r2SCAN shifted to the HSE06 gap predicts that Na3CrNp2N6 (space group C2/m) has a refractive index at long wavelengths of 2.84, an electronic permittivity of 8.05, a refractive index at 589 nm of 3.44, a birefringence at long wavelengths of 0.827, a birefringence at 589 nm of 1.505 and an onset of direct absorption at 1 per μm of 1.90 eV.
r2SCAN+rVV10 shifted to the HSE06 gap predicts that Br6SnTlY (space group P-31c, trigonal) has a refractive index at long wavelengths of 2.05, an electronic permittivity of 4.18, a refractive index at 589 nm of 2.14, a birefringence at long wavelengths of 0.057, a birefringence at 589 nm of 0.071 and a Abbe number of 14.
r2SCAN+rVV10 shifted to the HSE06 gap predicts that AcCs3La2S6 (space group C2/m, monoclinic) has a refractive index at long wavelengths of 2.11, an electronic permittivity of 4.47, a refractive index at 589 nm of 2.21, a birefringence at long wavelengths of 0.072, a birefringence at 589 nm of 0.089 and a Abbe number of 16.
r2SCAN+U shifted to the HSE06 gap gives O11PbV6 (space group Cc, monoclinic) a refractive index at long wavelengths of 2.71, an electronic permittivity of 7.35, a refractive index at 589 nm of 3.04, a birefringence at long wavelengths of 0.160, a birefringence at 589 nm of 0.219 and an onset of direct absorption at 1 per μm of 1.70 eV.
r2SCAN shifted to the HSE06 gap predicts that barium zinc oxysulfide (space group Pca21, orthorhombic) has a refractive index at long wavelengths of 2.09, an electronic permittivity of 4.38, a refractive index at 589 nm of 2.17, a birefringence at long wavelengths of 0.050, a birefringence at 589 nm of 0.066 and a Abbe number of 17.
r2SCAN+rVV10 shifted to the HSE06 gap predicts that Bi3ScSr3 (space group C2/m, monoclinic) has a refractive index at long wavelengths of 3.05, an electronic permittivity of 9.28, a refractive index at 589 nm of 4.22, a birefringence at long wavelengths of 0.147, a birefringence at 589 nm of 0.524 and an onset of direct absorption at 1 per μm of 1.69 eV.
r2SCAN+U shifted to the HSE06 gap predicts that BaCoV2O8 (space group P-3) has a refractive index at long wavelengths of 2.26, an electronic permittivity of 5.09, a refractive index at 589 nm of 2.42, a birefringence at long wavelengths of 0.035, a birefringence at 589 nm of 0.061 and a Abbe number of 7.6.
r2SCAN+rVV10 shifted to the HSE06 gap gives C11H16O2S5 (space group P21, monoclinic) a refractive index at long wavelengths of 1.86, an electronic permittivity of 3.45, a refractive index at 589 nm of 1.93, a birefringence at long wavelengths of 0.199, a birefringence at 589 nm of 0.274 and a Abbe number of 12.
r2SCAN shifted to the HSE06 gap+SOC gives Cs2PbMgI6 (space group Fm-3m) a refractive index at long wavelengths of 2.12, an electronic permittivity of 4.51, a refractive index at 589 nm of 2.31, an onset of direct absorption at 1 per μm of 2.70 eV, a calculated onset above band gap of 0.33 eV and an onset of direct absorption at 10 per μm of 2.88 eV.
r2SCAN shifted to the HSE06 gap predicts that aluminum(III) oxide (space group P-31c, trigonal) has a refractive index at long wavelengths of 1.69, an electronic permittivity of 2.84, a refractive index at 589 nm of 1.70, a birefringence at long wavelengths of 0.018, a birefringence at 589 nm of 0.018 and a Abbe number of 91. Experiment gives Al2O3 (corundum, R-3c) a size of the birefringence of 0.008 (single crystal, visible). Experiment gives Al2O3 (phase not stated) a refractive index of 1.77 (artificial alumina, 99.98% pure) and an electronic permittivity of 3.05.
r2SCAN+rVV10 shifted to the HSE06 gap predicts that NTb3Te3 (space group P21/c, monoclinic) has a refractive index at long wavelengths of 2.90, an electronic permittivity of 8.39, a refractive index at 589 nm of 3.52, a birefringence at long wavelengths of 0.164, a birefringence at 589 nm of 0.585 and an onset of direct absorption at 1 per μm of 2.08 eV.
r2SCAN+rVV10 shifted to the HSE06 gap predicts that CePbSe4Tl2 (space group P2/m, monoclinic) has a refractive index at long wavelengths of 3.18, an electronic permittivity of 10.1, a refractive index at 589 nm of 3.42, a birefringence at long wavelengths of 0.062, a birefringence at 589 nm of 0.113 and an onset of direct absorption at 1 per μm of 1.09 eV.
r2SCAN+U shifted to the HSE06 gap predicts that O12P4V (space group C2/m, monoclinic) has a refractive index at long wavelengths of 1.62, an electronic permittivity of 2.61, a refractive index at 589 nm of 1.66, a birefringence at long wavelengths of 0.186, a birefringence at 589 nm of 0.247 and a Abbe number of 15.
r2SCAN shifted to the HSE06 gap gives stannous orthophosphate (space group P21/c, monoclinic) a refractive index at long wavelengths of 1.83, an electronic permittivity of 3.35, a refractive index at 589 nm of 1.88, a birefringence at long wavelengths of 0.048, a birefringence at 589 nm of 0.058 and a Abbe number of 24.
r2SCAN shifted to the HSE06 gap gives CuGeO5Sb (space group C2/c, monoclinic) a refractive index at long wavelengths of 2.74, an electronic permittivity of 7.51, a refractive index at 589 nm of 1.68, a birefringence at long wavelengths of 0.923, a birefringence at 589 nm of 0.520 and an onset of direct absorption at 1 per μm of 0.86 eV.
r2SCAN shifted to the HSE06 gap gives Li5O5Sb (space group C2/m, monoclinic) a refractive index at long wavelengths of 1.71, an electronic permittivity of 2.93, a refractive index at 589 nm of 1.73, a birefringence at long wavelengths of 0.008, a birefringence at 589 nm of 0.008 and a Abbe number of 47.
r2SCAN+rVV10 shifted to the HSE06 gap predicts that Cs2Sc2Se6Ti (space group C2/m, monoclinic) has a refractive index at long wavelengths of 2.62, an electronic permittivity of 6.87, a refractive index at 589 nm of 2.93, a birefringence at long wavelengths of 0.346, a birefringence at 589 nm of 0.408 and an onset of direct absorption at 1 per μm of 1.77 eV.
r2SCAN shifted to the HSE06 gap predicts that CaO6Pb2U (space group P21/c, monoclinic) has a refractive index at long wavelengths of 2.20, an electronic permittivity of 4.84, a refractive index at 589 nm of 2.27, a birefringence at long wavelengths of 0.080, a birefringence at 589 nm of 0.087 and a Abbe number of 22.
r2SCAN+rVV10 shifted to the HSE06 gap predicts that RbAc2US6 (space group R3) has a refractive index at long wavelengths of 2.20, an electronic permittivity of 4.83, a refractive index at 589 nm of 2.31, a birefringence at long wavelengths of 0.020, a birefringence at 589 nm of 0.019 and an onset of direct absorption at 1 per μm of 3.08 eV.
r2SCAN shifted to the HSE06 gap predicts that Cs3La(N3)6 (space group P-1) has a refractive index at long wavelengths of 1.83, an electronic permittivity of 3.34, a refractive index at 589 nm of 1.87, a birefringence at long wavelengths of 0.366, a birefringence at 589 nm of 0.402 and a Abbe number of 25.
r2SCAN shifted to the HSE06 gap predicts that InLaO6Te (space group P312, trigonal) has a refractive index at long wavelengths of 1.87, an electronic permittivity of 3.51, a refractive index at 589 nm of 1.90, a birefringence at long wavelengths of 0.028, a birefringence at 589 nm of 0.029 and a Abbe number of 43.
r2SCAN shifted to the HSE06 gap gives Ir4RaS8 (space group C2/m, monoclinic) a refractive index at long wavelengths of 3.34, an electronic permittivity of 11.2, a refractive index at 589 nm of 3.90, a birefringence at long wavelengths of 0.161, a birefringence at 589 nm of 0.308 and an onset of direct absorption at 1 per μm of 1.69 eV.
r2SCAN shifted to the HSE06 gap gives Ca7MnN6 (space group Pbcn, orthorhombic) a refractive index at long wavelengths of 2.61, an electronic permittivity of 6.79, a refractive index at 589 nm of 2.50, a birefringence at long wavelengths of 0.154, a birefringence at 589 nm of 0.169 and an onset of direct absorption at 1 per μm of 1.38 eV.
r2SCAN+U shifted to the HSE06 gap predicts that Cr2MoO6Si (space group P1, triclinic) has a refractive index at long wavelengths of 2.18, an electronic permittivity of 4.77, a refractive index at 589 nm of 2.30, a birefringence at long wavelengths of 0.065, a birefringence at 589 nm of 0.141 and an onset of direct absorption at 1 per μm of 2.47 eV.
r2SCAN shifted to the HSE06 gap gives AuBaS3Y (space group Cmcm, orthorhombic) a refractive index at long wavelengths of 2.52, an electronic permittivity of 6.38, a refractive index at 589 nm of 2.70, a birefringence at long wavelengths of 0.075, a birefringence at 589 nm of 0.093 and an onset of direct absorption at 1 per μm of 2.79 eV.
r2SCAN+rVV10 shifted to the HSE06 gap predicts that BaSc2Te4 (space group Cmcm) has a refractive index at long wavelengths of 3.04, an electronic permittivity of 9.25, a refractive index at 589 nm of 3.82, a birefringence at long wavelengths of 0.102, a birefringence at 589 nm of 0.304 and an onset of direct absorption at 1 per μm of 1.36 eV.
r2SCAN+rVV10 shifted to the HSE06 gap gives BeBi2Cs4 (space group R-3m, rhombohedral) a refractive index at long wavelengths of 2.38, an electronic permittivity of 5.68, a refractive index at 589 nm of 3.21, a birefringence at long wavelengths of 0.338, a birefringence at 589 nm of 0.941 and an onset of direct absorption at 1 per μm of 1.91 eV.
r2SCAN shifted to the HSE06 gap gives BaCe2N4Zn (space group Cmcm, orthorhombic) a refractive index at long wavelengths of 2.80, an electronic permittivity of 7.87, a refractive index at 589 nm of 3.18, a birefringence at long wavelengths of 0.050, a birefringence at 589 nm of 0.072 and an onset of direct absorption at 1 per μm of 2.41 eV.
r2SCAN+rVV10 shifted to the HSE06 gap gives CaCl6Cs2Pu (space group Fm-3m, cubic) a refractive index at long wavelengths of 1.80, an electronic permittivity of 3.23, a refractive index at 589 nm of 1.81, an onset of direct absorption at 1 per μm of 1.58 eV, a calculated onset above band gap of 0.03 eV and an onset of direct absorption at 10 per μm of 3.24 eV.
r2SCAN+rVV10 shifted to the HSE06 gap predicts that KNaPbS2 (space group C2/m) has a refractive index at long wavelengths of 2.18, an electronic permittivity of 4.77, a refractive index at 589 nm of 2.36, a birefringence at long wavelengths of 0.136, a birefringence at 589 nm of 0.197 and an onset of direct absorption at 1 per μm of 2.54 eV.
r2SCAN shifted to the HSE06 gap gives lead(II) zirconate (space group Pba2, orthorhombic) a refractive index at long wavelengths of 2.29, an electronic permittivity of 5.23, a refractive index at 589 nm of 2.36, a birefringence at long wavelengths of 0.018, a birefringence at 589 nm of 0.022 and a Abbe number of 23. In the lab, PbZrO3 (Pbam) shows a refractive index of 2.18 (at 589 nm, middle principal value) and an electronic permittivity of 4.8.
r2SCAN+rVV10 shifted to the HSE06 gap gives F2GeO (space group C2/m, monoclinic) a refractive index at long wavelengths of 1.54, an electronic permittivity of 2.37, a refractive index at 589 nm of 1.55, a birefringence at long wavelengths of 0.067, a birefringence at 589 nm of 0.070 and a Abbe number of 67.